Crystal	Theory	Remark	Shortest Ti–Si bond length between adsorbate and surface [angstrom]	Nearest-neighbor distance from adsorbate Ti to surface Ti [angstrom]	Shortest N–Ti bond length between adsorbate and surface [angstrom]	Shortest N–Si bond length between adsorbate and surface [angstrom]	Shortest C–Ti bond length between adsorbate and surface [angstrom]	Shortest H–Ti bond length between adsorbate and surface [angstrom]
Ti(N(CH3)2)4 adsorbed on Si/Ti-terminated C54-TiSi2(131) (axes a < b < c)	rev-vdW-DF2	some starts fell apart, so it may be short-lived	2.78	3.12	2.11	1.92	2.48	2.04